formula & space group & case & functional & result \\
\hline
CdLaO & P4/nmm, tetragonal & - & r2SCAN meta-GGA & total magnetic moment per atom 0.00 μ_B/atom \\
B20 FeGe & P213 & - & DFT (PBEsol) & rigidity modulus 96 GPa; elastic modulus (E) 246 GPa \\
Zr₃GeO₈ & P4̄3m, cubic & - & DD-r²SCANH with spin-orbit coupling & DD-r²SCANH direct–fundamental gap difference Eg,dir − Eg 0.03 eV \\
HfCa₆S₈ & Fm3̄m, cubic & - & an optimally tuned hybrid (PBE-based) & tuned short-range exact-exchange admixture 34.8 %; ⟨r²⟩ − ⟨r⟩² of the Wannier function used for tuning 2.13 Å² \\
HgAg₂SiS₄ & I4̄2m, tetragonal & - & HSE06 hybrid DFT & average volume per atom 22.6 Å3/atom \\
Nb3WTe2S6 & Imm2 & - & r²SCAN, from the optical spectrum & Drude plasma frequency 2.27 eV \\
Ni4CuAl3 & Cmmm & spin-orbit: if heavy & r2SCAN meta-GGA & logarithmic moment ω_log of the Eliashberg spectral function at the r2SCAN level, after any spin-orbit correction 19.5 meV; r2SCAN λ⟨ω²⟩ with spin-orbit correction where applied 137 meV²; depairing current density Jd of the defect-free crystal 0.00 MA/cm² \\
vysotskite (PdS) & P4₂/m, tetragonal & - & Boltzmann equation in r²SCAN & Wigner coherence term as a fraction of the total lattice thermal conductivity at room temperature (r2SCAN, Boltzmann transport) 0.68 %; lattice thermal conductivity anisotropy ratio κ_max/κ_min at room temperature (BTE, r2SCAN) 1.31; lowest principal lattice thermal conductivity at room temperature from the phonon Boltzmann equation with r2SCAN force constants 18.49 W/mK; mean relative phonon linewidth at room temperature (r2SCAN) 0.3 %; BTE-calculated mean phonon thermal conductivity κph at room temperature using the r²SCAN functional 22.36 W/mK \\